Computed values

Task: estimate the PET-MAD-S 1.6 (machine-learned potential) result for monoclinic CsTaAs2O8 [C2/m] (biaxial ε_∥ = +1%, (010) plane).
Answer: volume 18 Å³ per atom

Task: estimate the GGA-PBEsol result for Ac2HfN2S2 [I4/mmm] (-1.5% uniaxial strain along [001]).
Answer: volume 19 Å³ per atom